Calculated properties

[HSE06 hybrid DFT] WOSCl (C2): calculated least direct gap = 1.75 eV
[HSE06+D3] SnGeI4 (P2/c): calculated least direct gap = 2.27 eV, calculated band gap with spin-orbit coupling = 2.10 eV, density = 5.31 g/cm³, energy above competing phases = 8 meV/atom